Simulation summary

Crystal & Symmetry & Case & Functional & Result \\
\hline
CrRuTlO6 & P-31c, #163 & - & SevenNet-0 (machine-learned potential) & Hill shear modulus 16.77 GPa; E_VRH 47.09 GPa; highest phonon frequency at q = 0 for the cell used in the calculation 565.4 cm⁻¹; energy difference ΔE with respect to the P312 ordered configuration -2.040 meV per atom; ν_VRH 0.404; polycrystalline P-wave velocity 3.897 km/s \\
ZrHfCN & P4mm, #99 & - & PET-OMat-S (machine-learned potential) & Hill shear modulus 160.2 GPa; E_VRH 391.3 GPa; elastic tensor component C11 447.0 GPa; elastic tensor component C12 156.2 GPa; elastic tensor component C13 107.9 GPa; elastic tensor component C33 468.7 GPa \\
AlCu6Ge & P4/mmm, #123 & - & PET-OMat-S (machine-learned potential) & Hill shear modulus 37.64 GPa; E_VRH 102.6 GPa; elastic tensor component C11 149.1 GPa; elastic tensor component C12 114.9 GPa; elastic tensor component C13 110.5 GPa; elastic tensor component C33 150.9 GPa \\
Ti2MnPt2CoAl2 & P-4m2 & - & PET-OMat-S (machine-learned potential) & Hill shear modulus 75.37 GPa; E_VRH 198.1 GPa; elastic tensor component C11 292.1 GPa; elastic tensor component C12 93.13 GPa; elastic tensor component C13 146.6 GPa; elastic tensor component C33 245.3 GPa \\
BaPdBi2 & Cmcm & - & PET-OMat-S (machine-learned potential) & Hill shear modulus 12.64 GPa; E_VRH 34.59 GPa; ν_VRH 0.368; polycrystalline P-wave velocity 2.656 km/s; isotropic aggregate V_S 1.212 km/s; θ_D^el 128.2 K \\
AuCs5O2Se & P4/mmm, #123 & - & r²SCAN & Hill shear modulus 8.51 GPa; E_VRH 22.56 GPa; elastic tensor component C11 37.45 GPa; elastic tensor component C12 8.48 GPa; elastic tensor component C13 13.93 GPa \\
Mo3Mn5 & P4/mmm & - & PET-OMat-S (machine-learned potential) & Hill shear modulus 58.86 GPa; E_VRH 158.0 GPa; elastic tensor component C11 222.5 GPa; elastic tensor component C12 145.1 GPa; elastic tensor component C13 126.5 GPa; elastic tensor component C33 261.2 GPa \\
MnZn3O4 & Pmmm, #47 & - & GGA-PBEsol & Hill shear modulus 59.36 GPa; E_VRH 160.5 GPa; maximum spin magnetic moment on a single atom 4.166 μ_B; ν_VRH 0.352; polycrystalline P-wave velocity 6.283 km/s; isotropic aggregate V_S 3.003 km/s \\
Mo5Al2C3 & R-3m & - & PET-OMat-S (machine-learned potential) & Hill shear modulus 102.3 GPa; E_VRH 261.7 GPa; elastic tensor component C11 312.0 GPa; elastic tensor component C12 101.0 GPa; elastic tensor component C13 157.3 GPa; elastic tensor component C33 336.3 GPa \\
Zr6CrSb2 & P-62m & - & PET-OMat-S (machine-learned potential) & Hill shear modulus 46.27 GPa; E_VRH 120.7 GPa; elastic tensor component C11 160.3 GPa; elastic tensor component C12 85.04 GPa; elastic tensor component C13 73.76 GPa; elastic tensor component C33 141.4 GPa \\
BiPbRb & P63mc, #186 & - & LDA & Hill shear modulus 11.85 GPa; E_VRH 30.57 GPa; elastic tensor component C11 40.47 GPa; elastic tensor component C12 20.51 GPa; elastic tensor component C13 16.86 GPa \\
Hg3S2Se & R3m, #160 & in the unit cell of Cd3S2Se & PET-OMat-S (machine-learned potential) & Hill shear modulus 15.48 GPa; E_VRH 42.43 GPa; elastic tensor component C11 76.43 GPa; elastic tensor component C12 46.64 GPa; elastic tensor component C13 39.82 GPa; elastic tensor component C33 86.59 GPa \\